Q: What does r2SCAN, against HSE06's band edges give for substitutional vanadium on the Si site in 8H-SiC?
A: The donor ionisation energy (E$_C$ − E$_D$) is 1.13 eV, the acceptor ionization energy ΔE$_A$ from the valence band edge is 2.29 eV and the depth of the defect's deepest level from the nearer band edge is 1.13 eV.